First-principles data

DFT-r2SCAN run on Mn6Pd5Al7 in P-62m finished: formation energy per atom = -0.5 eV/atom
DFT-PBEsol run on Ti2WMn2C2 (titanium tungsten manganese carbide) in I4/mmm finished: formation energy per atom = -0.5 eV/atom